rev-vdW-DF2 predicts that one scandium atom incorporated in delta-phase Ni2Si at the silicon lattice site 0.6 Å below the (100) surface terminated by nickel (b < a < c setting) has a height of Sc above the clean surface's top atoms of -0.22 Å, a displacement of Sc from the lattice site of 0.45 Å, a distance from Sc to the nearest Ni of 2.45 Å, a Bader charge of Sc of 1.34 e and a largest displacement of a host atom of 0.30 Å.